Within hybrid DFT (HSE06), H interstitial (H_i) near the interface, o-Hf0.5Zr0.5O2(100) on a-Al2O3 (3.5 Å deep in the amorphous Al2O3 measured from interface #1, number of bonds: 1 to O for charge +1 e, 2 to Al for charge -1 e) (remark: one site in one model; one charge is only metastable; its depth differs with its charge; this method missed its lab check; includes rebonding) is found to have a vertical level above valence band of orthorhombic Hf0.5Zr0.5O2 (charge 0 to +1) of 0.64 eV, a relaxation energy after the vertical transition (charge 0 to +1) of 5.13 eV and a mass-weighted displacement ΔQ between the charge states (+1/0) of 8.2 amu^½ Å.